Computed values

rVV10 predicts that a neutral platinum vacancy defect (site 2 of 3) in Pt5PdSe12 (space group C2/m) (36-atom supercell, referenced to the pure elements) has a defect formation energy of 2.67 eV.

PBEsol predicts that a neutral antimony vacancy defect in Ti6PdSb2 (space group P31m) (27-atom supercell, referenced to the pure elements) has a defect formation energy of 4.07 eV.

PET-MAD-S 1.6 (machine-learned potential) predicts that a neutral nitrogen vacancy defect (site 3 of 3) in In2NAs (space group P1) (24-atom supercell, referenced to the pure elements) has a defect formation energy of 0.67 eV.

PET-OMAD-S (machine-learned potential) predicts that a neutral vanadium vacancy defect (site 1 of 5) in V11Ir (space group C2/m) (V-rich case, periodic cell with 24 atoms) has a defect formation energy of 2.38 eV.

PBEsol gives a neutral interstitial nitrogen atom in Pd5AuCu2 (space group I4/mmm) (32-atom supercell, referenced to the pure elements) a defect formation energy of 1.65 eV.

HSE06 predicts that a neutral calcium-on-lanthanum antisite in CaLaNi4Ge2 (space group P-6m2) (32-atom supercell, referenced to the pure elements) (remark: doubtful: it includes the strain energy of another functional's geometry) has a defect formation energy of 0.42 eV.

LDA predicts that a neutral lead vacancy defect (site 2 of 4) in Pb7S5Se2 (space group P-1) (28-atom supercell, referenced to the pure elements) (remark: doubtful: it includes the strain energy of another functional's geometry) has a defect formation energy of 2.75 eV.

BEEF-vdW gives a neutral rhodium-on-zinc antisite in Rh4CuZnGa2 (space group P4/mmm) (32-atom supercell, referenced to the pure elements) (remark: doubtful: it includes the strain energy of another functional's geometry) a defect formation energy of 1.76 eV.

r²SCAN+SOC predicts that a neutral titanium vacancy defect (site 1 of 2) in HfTi2NbN4 (space group P4mm) (32-atom supercell, referenced to the pure elements) (remark: doubtful) has a defect formation energy of 2.57 eV.

HSE06 gives a neutral gallium-on-indium antisite (site 1 of 2) in In2GaAs3 (space group P2_1) (24-atom supercell, referenced to the pure elements) (remark: doubtful: it includes the strain energy of another functional's geometry) a defect formation energy of -0.06 eV.

PBEsol gives a neutral copper vacancy defect (site 2 of 4) in Pt2AuCu9 (space group P4/mmm) (48-atom supercell, referenced to the pure elements) a defect formation energy of 1.53 eV.

HSE06 gives a neutral Ca vacancy (14-fold site) in Ca3Ni2Ga3 (space group P-1) (32-atom cell, from the pure elements) (remark: doubtful: it includes the strain energy of another functional's geometry) a defect formation energy of 2.25 eV.

PBEsol gives a neutral indium vacancy defect (site 1 of 3) in ordered InP0.8As0.2 (space group C2/m) (30-atom supercell, referenced to the pure elements) a defect formation energy of 2.29 eV.

PBEsol predicts that a neutral fluorine vacancy defect (site 1 of 3) in PtInF6 (space group P-1) (32-atom supercell, referenced to the pure elements) has a defect formation energy of 2.68 eV.

HSE06 gives a neutral nickel interstitial in BaNbNiAs2 (space group I-4m2) (25-atom supercell, referenced to the pure elements) (remark: doubtful: it includes the strain energy of another functional's geometry) a defect formation energy of -0.32 eV.

r2SCAN predicts that a neutral aluminum vacancy defect (next to 4 Al, 2 Ru and 8 Ti) in Ti4TaRu3Al2 (space group P4mm) (40-atom supercell, referenced to the pure elements) has a defect formation energy of 1.72 eV.

r2SCAN predicts that a neutral antimony-on-arsenic antisite in Al6PAsSb4 (space group P1) (48-atom supercell, referenced to the pure elements) has a defect formation energy of 0.71 eV.

PET-OMat-S (machine-learned potential) predicts that a neutral aluminum vacancy defect (next to 4 Sb) in ordered AlP0.2Sb0.8 (space group I-4) (40-atom supercell, referenced to the pure elements) has a defect formation energy of 2.50 eV.

r2SCAN gives a neutral rhodium vacancy defect (6-fold site) in AgRh5Se8 (space group I-4m2) (28-atom supercell, referenced to the pure elements) a defect formation energy of 2.19 eV.

LDA gives a neutral scandium vacancy defect (11-fold site) in Sc5Ge3 (space group Fmmm) (Ge-rich case, periodic cell with 32 atoms) (remark: doubtful: it includes the strain energy of another functional's geometry) a defect formation energy of 1.15 eV.

r2SCAN gives a neutral fluorine interstitial in K3NaP2O6F2 (space group P-3m1) (42-atom supercell, referenced to the pure elements) a defect formation energy of -0.21 eV.

HSE06 gives a neutral Cd-on-Hg antisite in Cd2HgSe3 (space group P21) (24-atom cell, from the pure elements) (remark: doubtful: it includes the strain energy of another functional's geometry) a defect formation energy of -0.91 eV.

MACE-MPA-0+D3(BJ) (machine-learned potential) predicts that a neutral cadmium vacancy defect (site 4 of 5) in Cd5Zn3Se2Te6 (space group R3m) (48-atom supercell, referenced to the pure elements) has a defect formation energy of 1.51 eV.

r²SCAN+rVV10 gives a neutral zirconium-on-cobalt antisite (site 1 of 5) in ZrCo3Si2 (space group C2/m) (36-atom supercell, referenced to the pure elements) (remark: doubtful: it includes the strain energy of another functional's geometry) a defect formation energy of 1.95 eV.